DFT results

- Hg3CdSe4 [I-42m]: r²SCAN+rVV10 V/N 28.9 Å³/atom
- monoclinic W2NiP3 [C2/m], (100) surface plane: RPBE H adsorption energy (RPBE) -0.62 eV